DFT results

Within r2SCAN meta-GGA, Y16Mg3Ni4Al in R3m is found to have a heat of formation of -0.21 eV per atom.
Within r2SCAN meta-GGA, Zr2MoAl in P4/mmm is found to have a heat of formation of -0.30 eV per atom.
Within r2SCAN meta-GGA, La3Ag2Al9 in Immm is found to have a heat of formation of -0.42 eV per atom.
Within r2SCAN+rVV10, Y4GeBiTe2 in P2/m is found to have a heat of formation of -1.41 eV per atom.
Within r2SCAN meta-GGA, Cs2SnTe3O12 in R-3m is found to have a heat of formation of -1.46 eV per atom.
Within r2SCAN meta-GGA, Ac2Ag2In in Cmmm is found to have a heat of formation of -0.42 eV per atom.
BaPdAgIn in R3m was studied in r2SCAN meta-GGA, where its heat of formation equals -0.51 eV per atom.
CaCuAs in P63/mmc was studied in r2SCAN meta-GGA, where its heat of formation equals -0.95 eV per atom.